First-principles data

Compound  Space group  System  Theory  Remark  Result
Bi$_{3}$GaS$_{3}$Te$_{3}$  Pm  -  MGGAC  -  absorption edge at α = 10 μm⁻¹ 2.100 eV; 589 nm reflectivity 40.62 %; refractive index n (λ = 589 nm) 4.461; extinction coefficient k at 589 nm 0.477; refractive index n (λ = 193 nm) 1.054; extinction coefficient k at 193 nm 1.781
Co4NiPd3  R-3m  -  EAM (force field)  -  bulk modulus B$_{0}$ 175 GPa
SnZn$_{3}$S$_{2}$Se$_{2}$  Cmm2  -  PBEsol+D3  -  computed smallest direct gap 1.510 eV
W2ReS4Te2  P3m1, #156  -  LDA  doubtful: it includes the strain energy of another functional's geometry  enthalpy of formation -0.58 eV per atom
C$_{8}$H$_{12}$N$_{4}$  P$\bar{1}$  at 1 GPa  HSE06+D3(BJ)  -  computed band gap 4.75 eV
Rb$_{2}$K$_{2}$Ag$_{2}$AsP  P1  -  GGA-PBEsol  -  volume 29.5 Å3/atom
Ti2MnCdC  P4/mmm  -  HSE06  doubtful: it includes the strain energy of another functional's geometry  enthalpy of formation 0.04 eV per atom
Mn2Rh3Ge  P-3m1  at 3 GPa  GGA-PBEsol  -  density of states within about 0.2 eV of the Fermi energy 0.309 states/eV per atom; spin polarisation in the vicinity of the Fermi level 55.61 %; maximum local spin moment 3.590 μB; magnetocrystalline anisotropy K per atom (K > 0 for an easy axis) 0.023 meV per atom; magneto-crystalline anisotropy energy (MAE) per volume (positive values favour an easy axis) 0.280 MJ/m³; orbital moment of the most magnetic element 0.022 μB
Ca2Au2Cd3  C2/m  -  r²SCAN  -  crystal density 8.203 g/cm3; mean nearest-neighbour (NN) spacing 2.918 angstrom; lattice parameter along the a axis 10.40 angstrom; lattice parameter b 4.511 angstrom; cell length c 7.477 angstrom; lattice angle β of the conventional cell 110.6 °
C6H4F4Br2N2  P-1  -  LDA  doubtful: it includes the strain energy of another functional's geometry  enthalpy of formation -0.56 eV per atom
CsCu2P  I41/amd  at 0.5 GPa  HSE06  -  lattice parameter along the a axis 7.638 angstrom; cell length c 8.322 angstrom; crystal density 3.980 g/cm3; mean nearest-neighbour (NN) spacing 2.546 angstrom; minimum first-shell coordination distance d$_{min}$ of Cu 2.175 angstrom; maximum first-shell bond length around copper 2.175 angstrom
SrTa4O11  P6322  at 8 GPa  ωB97X  -  computed smallest direct gap 10.57 eV